Computed values

1. C-decorated (20-23) grain boundary of Ru (interstitial site no. 3): r²SCAN (our DFT code, on a learned potential's structure, mesh ang: 32) segregation energy per defect -0.65 eV
2. N-segregated Σ5(210) boundary in Ir (interstitial position 1): r2SCAN excess volume 0.684 Å, specific resistance 0.879 fΩ m²
3. a-Ti0.50Si0.50/Si (contact sample 14, dopant: P_Si, plane 5, site 4, NN: 4 Si): r²SCAN (VASP, unrelaxed, k points: 4) segregation energy from the bulk -0.1 eV, shift of the electron barrier -0.618 eV
4. oxygen chemisorbed on a one-atom-thick palladium overlayer on the (0001) face of osmium at -2.7 percent strain: the mean of r²SCAN and BEEF-vdW O adsorption energy at 1/4 ML -0.70 eV, energy of swapping the top two layers under oxygen -0.020 eV/atom
5. Si³⁺–O–Si⁴⁺ migration path of P across site 26 (Si(110)/SiO2 interface, model B, θ(Si–O–Si) = 138°): r²SCAN (VASP, on a learned potential's structure) formation energy relative to the atom in crystalline Si 4.71 eV
6. oxygen on a monolayer of Hf on Nb on Hf(0001): HSE06 (VASP, free layers: 2, k points: 12, layers: 4) O adsorption energy at 1/4 ML -6.63 eV
7. substitutional S on the Si site (site 1, 3 Ge and 1 Si neighbors) in the film of an amorphous Ti0.50(Si,Ge)0.50 contact on Si0.5Ge0.5 (wide sample 1): HSE06 (VASP, unrelaxed) segregation energy from the bulk -1.99 eV, shift of the electron barrier -0.298 eV
8. Sn replacing Si at site 1, coordinated by 4 Ti and 3 Ge, in the amorphous layer of an a-Ti0.62(Si,Ge)0.38/Si0.5Ge0.5 contact (sample 3): r²SCAN (VASP, unrelaxed, spin orbit: False) segregation energy from the bulk 0.38 eV, shift of the electron barrier -0.006 eV
9. one Pb atom migrating along the O-Ge-O linkage (germanium in place of Si⁴⁺) around site 1 at the interface of SiO2 with (111)-oriented silicon (model B, Si-O-Si angles 124° and 143°): HSE06 (VASP, on relaxed structures, arrangements: 3) formation energy relative to the atom in crystalline Si 1.54 eV
10. phosphorus incorporated on the silicon site surrounded by 2 Ti, 1 Ge and 2 Si (plane 1, site 3) in sample 1 of Si0.5Ge0.5 contacted with amorphous Ti0.62(Si,Ge)0.38: HSE06 + SOC segregation energy from the bulk -1.39 eV, shift of the electron barrier -0.205 eV
11. (H3C)3Si–OCH3 species: CCSD(T) at the basis limit Si-O bond energy 5.185 eV, reaction energy with an F atom -1.795 eV, reaction energy with a CF radical -3.435 eV
12. Ga for Ge in plane 1 (site 3, with 1 Ti, 2 Ge and 1 Si as neighbours) at a contact of amorphous Ti0.33(Si,Ge)0.67 on Si0.5Ge0.5, sample 2: r²SCAN (our DFT code, on VASP's structure) segregation energy from the bulk -0.13 eV, shift of the electron barrier 0.142 eV
13. Si migration along the Si⁰–Si¹⁺–O pathway at the Si(110)/SiO2 interface (model A, entry 9, Si–Si distance 2.43 Å, Si–O–Si angle 135°): r²SCAN (CP2K, relaxed, arrangements: 3) energy change in the hop -0.470 eV
14. Cu Σ17(410) grain boundary: LDA (SIESTA, on a learned potential's structure, basis: double-ζ polarised, grid ry: 400, mesh ang: 28, reach ang: 10, transmission mesh ang: 130) specific resistance 0.129 fΩ m²
15. a-Ni0.50Si0.50/Si (contact sample 4, dopant: Ga_Si, plane 3, site 3, NN: 4 Si): HSE06 (VASP, unrelaxed) segregation energy from the bulk -0.23 eV, shift of the electron barrier 0.561 eV
16. a Σ5 twist (100) grain boundary in Cu with O for its tight atom: r²SCAN (CP2K, on a learned potential's structure, f shell: True, mesh ang: 39, transmission mesh ang: 180) specific resistance 0.497 fΩ m²
17. sample 16 of the junction between amorphous Ti0.50(Si,Ge)0.50 and the underlying Si0.5Ge0.5 with one B atom in an interstice of the film (site 3, coordination shell of 3 Ti, 4 Ge and 1 Si): r²SCAN (VASP, relaxed, k points: 4) segregation energy from the bulk 0.09 eV, shift of the electron barrier 0.04 eV, volume added by the dopant 9.90 Å³
18. H3Si-SH bond activation by insertion of SiH(OH): MP2 (Psi4, basis: jun-cc-pV(Q+d)Z) reaction energy -198.53 kJ/mol
19. oxygen adsorbed on Pt(111) strained by -1.3%: the mean of r²SCAN and BEEF-vdW O adsorption energy at 1/4 ML -0.93 eV, upright O vibration at 1/4 ML 474 cm⁻¹, energy of swapping the top two layers under oxygen 0.00 eV/atom
20. oxygen adsorbed on Os(0001) strained by +2%: r²SCAN (our DFT code, free layers: 2, k points: 12, layers: 4) O adsorption energy from 1/2 to 1 ML -1.86 eV
21. atom of sulfur inserted among 1 Ti and 4 Si neighbours in a void of the amorphous Ti0.50Si0.50 contact film on Si (sample no. 1, site no. 2): r²SCAN (VASP, relaxed) segregation energy from the bulk -2.53 eV, shift of the electron barrier 0.057 eV, volume added by the dopant 9.43 Å³
22. Mo Σ5(310) grain boundary: LDA (CP2K, unrelaxed, basis: double-ζ polarised, grid ry: 600, mesh ang: 28, transmission mesh ang: 130) specific resistance 0.654 fΩ m²
23. Te migration along the O-Si⁴⁺-O path in amorphous SiO2 (model C, around site 38, Si-O-Si angles 127° and 138°): HSE06 (VASP, on relaxed structures, arrangements: 3) energy change in the hop -1.83 eV
24. atom of antimony inserted among 3 Ti and 6 Si neighbours in a void of the amorphous Ti0.50Si0.50 contact film on Si (sample no. 1, site no. 2): r²SCAN (our DFT code, unrelaxed) segregation energy from the bulk 5.35 eV, shift of the electron barrier 0.051 eV